Compound, Symmetry, Functional, Result
cubic VHf₃Co₄, #229, r2SCAN-L, D(E) averaged from about 0.4 eV below to about 0.4 eV above E_F 0.604 states/eV per atom; DOS spin polarization near E_F 72.10 %; largest atomic spin magnetic moment 1.653 μB; mixing energy relative to CoV and CoHf in the Pm-3m structure 30.12 meV atom⁻¹
orthorhombic CdZn₂S₂Se, #36, PET-OMAD-S (machine-learned potential), ΔH_f -0.72 eV per atom